{"formula": "Al3PAsSb", "sg": "P3m1", "case": "Si substituting for As (site 1 of 2), 1 in 8", "xc": "TM", "remark": "doubtful", "calculated largest spacing between adjacent energy levels near the Fermi level [eV]": 0.452}
{"formula": "Se₄Sn₅", "sg": "P2₁/c, monoclinic", "case": "neutral interstitial Se, 36-atom cell, Sn-rich", "xc": "TM", "remark": "doubtful: it includes the strain energy of another functional's geometry", "formation energy [eV]": 1.34}